Computed values

GaAlBi<sub>2</sub> (R3m) was studied in r2SCAN, where its density of states within about 0.4 eV of the Fermi level equals 0.062 states/eV per atom. Neutral antisite lead on the indium sublattice in a sheet of In<sub>2</sub>PbF<sub>4</sub> (supercell of 28 atoms) was studied in r2SCAN (remark: doubtful), where its net spin moment of the cell equals 0.333 μB and its largest spin moment on one atom equals 0.040 μB. Mn3Si (Pmmn) was studied in r2SCAN (remark: doubtful: the cell may not be fully relaxed), where its lattice constant a equals 4.222 Å, its lattice constant b equals 5.118 Å and its lattice constant c equals 4.394 Å. Within r2SCAN, cadmium-site silver (site 1 of 2) in Cd<sub>2</sub>ZnTe<sub>3</sub> (Cc) (site fraction 1/12) is found to have a lattice constant a of 7.802 Å, a lattice constant b of 13.61 Å, a lattice constant c of 7.797 Å, a mean distance from the doped site to its 4 nearest neighbours of 2.778 Å and a change in volume per atom of -0.728 %. Within MACE-MPA-0 (machine-learned potential), Ac<sub>4</sub>Cu<sub>4</sub>O<sub>4</sub>SeS<sub>3</sub> (I4mm) is found to have a volume of 19.1 Å³ per atom. Within AM05, ZrTa<sub>2</sub>MoSiGe (C2) is found to have a density of states within about 0.4 eV of the Fermi level of 0.695 states/eV per atom. Within PBEsol, Li substituting for Si in HfNi2Si2 (I4/mmm) (10% Li) is found to have a density of states within about 0.4 eV of the Fermi level of 0.598 states/eV per atom. Within SCAN+rVV10, a (010)-oriented surface of NiSbAs (Pmn2<sub>1</sub>) (thickness t = 9.8 Å) is found to have a density of states within about 0.2 eV of the Fermi level of 0.289 states/eV per atom. InSbTe<sub>2</sub> (P2<sub>1</sub>/m) was studied in LDA (remark: doubtful: it includes the strain energy of another functional's geometry), where its formation energy equals -0.11 eV per atom. Within r2SCAN, the neutral point defect V<sub>Cu</sub> in CuK<sub>2</sub>RbCs<sub>2</sub>Sb<sub>2</sub> (R-3m, No. 166) (32-atom simulation cell) is found to have a net spin moment of the cell of 0.998 μB and a largest spin moment on one atom of 0.152 μB. Within PBEsol, Co<sub>3</sub>Si (I4/mmm) is found to have a density of 8.145 g/cm³, a mean distance to the nearest neighbour of 2.385 Å and a mean distance from Co to its 8 nearest neighbours of 2.385 Å. Within r2SCAN, a film with its surfaces parallel to the (100) planes of Ti<sub>3</sub>PdAl<sub>2</sub> (t<sub>film</sub> ≈ 10 Å, surface ∥ parent {110}_tet, In replacing the outermost Al) (remark: doubtful) is found to have a calculated band gap of 0.00 eV.